Simulation summary

According to BLYP, the (1 0 0) surface of monoclinic intermetallic Hf₂RuAu₆ (C2/m, no. 12) (12.0 Å film) (remark: doubtful: it includes the strain energy of another functional's geometry) has a surface energy per unit area of 0.53 J/m2.

According to HISS+SOC, the (1 1 0) surface of cubic intermetallic HfPtNiIn (F-43m, no. 216) (6.8 Å film) has a calculated energy gap of 0.00 eV.